Simulation summary

compound, system, method, remark, reaction threshold energy from thermochemistry at 0 K [eV]
process C2F5Cl(g) + e⁻ → CF3CFCl(g) + F⁺(g) + 2e⁻, parent molecule: chloropentafluoroethane, ωB97M-V//ωB97X-D3(BJ), -, 22.41
the gas-phase dissociative electron attachment e⁻ + Ti(CH2SiMe3)Cl3 → TiCl3 + CH2SiMe3⁻, -, B2GP-PLYP-D3(BJ)//ωB97X-D3(BJ), not checked against measurements, 1.80
reaction LuS(g) + e⁻ → Lu⁺(g) + S⁻(g) + e⁻, -, r2SCAN-D4//ωB97X-D3(BJ), not checked against measurements, 9.20
gas-phase dipolar dissociation e⁻ + La(SH) → La⁺ + SH⁻ + e⁻, -, r2SCAN-D4//ωB97X-D3(BJ), not checked against measurements; an atom's spin-orbit lowering may be too small, 7.10